## Yb7Co4InGe12 (P4/m)
r²SCAN results
number of 5d electrons per ytterbium atom in filled states: 2.0
band center ε_5d − EF of occupied Yb states: -3.97 eV
number of 4f electrons per ytterbium atom in filled states: 13.7
band center ε_4f − EF of occupied Yb states: -0.37 eV
number of 3d electrons per cobalt atom in filled states: 8.0
band center ε_3d − EF of occupied Co states: -1.76 eV

## Ba6In2Sn (Immm)
r²SCAN results
number of 5p electrons per barium atom in filled states: 6.0
occupied Ba 5p band center relative to the valence band maximum: -14.41 eV
number of 5s electrons per indium atom in filled states: 1.6
occupied In 5s band center relative to the valence band maximum: -4.88 eV
number of 5p electrons per indium atom in filled states: 3.2
occupied In 5p band center relative to the valence band maximum: -0.80 eV

## Rh2Ir3Pt2 (Cmmm)
r²SCAN results
number of 4d electrons per rhodium atom in filled states: 8.2
band center ε_4d − EF of occupied Rh states: -3.11 eV
number of 5d electrons per iridium atom in filled states: 7.8
band center ε_5d − EF of occupied Ir states: -3.98 eV
number of 5d electrons per platinum atom in filled states: 8.9
band center ε_5d − EF of occupied Pt states: -3.60 eV

## Rb3KAu6S5 (P31m)
r2SCAN+rVV10 results
number of 4p electrons per rubidium atom in filled states: 6.0
occupied Rb 4p band center relative to the valence band maximum: -10.75 eV
number of 3p electrons per potassium atom in filled states: 6.0
occupied K 3p band center relative to the valence band maximum: -13.34 eV
number of 5d electrons per gold atom in filled states: 9.6
occupied Au 5d band center relative to the valence band maximum: -3.19 eV